First-principles data

Crystal & Symmetry & System & Theory & Remark & Result \\
\hline
hydroxyl-terminated α-Al2O3(0001) at a bridging OH coverage of 15.3 nm⁻² & - & surface O atom (bonded to H and 2 Al, and to Al of the adsorbate; donating 2 H bonds to O; 0.1 Å above the adsorbate-free surface's top heavy atom) beside intact adsorbed AlH3(NEtMe2), adsorbed at a surface density of 0.73 × 10¹⁴ per cm² & r2SCAN+rVV10 & - & bond length O-H 0.98 Å; shortest bond length O-Al 1.89 Å; longest bond length O-Al 2.09 Å; bond length O-Al (to the adsorbate) 1.99 Å; shortest hydrogen-bond length from H to its acceptor (donated to O) 2.02 Å \\
reaction of SiF4 with HBr to form SiBrF3 and HF in the gas phase & - & - & transition-state theory with Eckart tunneling on ωB97M-V//ωB97X-D3(BJ) & this method missed its lab check on rates & log10 of the reaction probability per collision (100 °C, high-pressure limit) -25.5; log10 of the reaction probability per collision (200 °C, high-pressure limit) -20.8; log10 of the reaction probability per collision (300 °C, high-pressure limit) -17.7; log10 of the reaction probability per collision (400 °C, high-pressure limit) -15.4 \\
gas-phase ligand exchange between Ti(CH3)Cl3 and AlI3 to form Ti(CH3)Cl2I and AlClI2 & - & - & collision-limit rate theory on ωB97M-V//ωB97X-D3(BJ) & not checked against measurements; no saddle was found, and the real rate may be far lower & log10 of an upper bound on the rate constant in cm³ molecule⁻¹ s⁻¹ (100 °C, high-pressure limit) -9.9; log10 of an upper bound on the rate constant in cm³ molecule⁻¹ s⁻¹ (200 °C, high-pressure limit) -9.8; log10 of an upper bound on the rate constant in cm³ molecule⁻¹ s⁻¹ (300 °C, high-pressure limit) -9.7; log10 of an upper bound on the rate constant in cm³ molecule⁻¹ s⁻¹ (400 °C, high-pressure limit) -9.7 \\
Os & P6_3/mmc, No. 194 & self-supporting film (orientation (0001), thickness 1.08 nm), 5 layers of atoms, upper face decorated with ordered nitrogen adatoms (7.7 nm⁻²), J ∥ [11-20], T = 300 K & PBEsol on rescaled r2SCAN geometries & not checked against measurements & ballistic conductance per width (Fermi level shifted by -0.2 eV) 13.8 G₀/nm; ballistic conductance per width (Fermi level shifted by -0.1 eV) 14.6 G₀/nm; ballistic conductance per width (Fermi level shifted by +0.1 eV) 15.2 G₀/nm; ballistic conductance per width (Fermi level shifted by +0.2 eV) 15.2 G₀/nm \\
Mo & Im-3m, No. 229 & decohesion at a (100) layer of aluminum atoms substituting for molybdenum, Al coverage 2.52 atoms nm⁻² or 1 per 4 primitive 1×1 cells, no net cell charge, cleavage through a 1.58 Å interlayer gap & PBEsol on rescaled r2SCAN geometries & not checked against measurements; may be of another magnetic state & relaxed work of separation (both faces together) 6.53 J/m² \\
the aqueous reaction HOCl + GeH3(GeH3) → HCl + GeH2(OH)(GeH3) & - & undissociated molecules at 1 mol/L in pure water, no explicit solvent & ωB97M-V/C-PCM//B3LYP-D4 & checked against only a few measurements & Gibbs energy of reaction at 25 °C -263.1 kJ/mol \\
AlAs & F-43m, No. 216 & Si substituting for As at the As core of a 30° Shockley partial, Burgers vector 1/6⟨112⟩, line along ⟨110⟩, glide plane (111), core structure: glide set, with its core atoms paired along the line, one defect per 16.1 Å of line & HSE06 on r2SCAN geometries & the same calculation in r2SCAN missed its lab check in Si; includes the potential of a charged line, which depends on the cell & binding energy to the dislocation (positive if they attract, charge -1) 0.89 eV \\
clean Si0.25Ge0.75(001)-2×1 & - & band of the Si-Si stretch of SiH3 bonded to Si (mixed with the motion of the slab's own bonds; one mode per cell) at the reacting site after the step Si2H6(g) → Si2H5* + H* (at the two atoms of one dimer (bare Si and bare Si)), 2.5 nm² cell & DFT-PBEsol & the product may have lower forms & harmonic wavenumber 395 cm-1 \\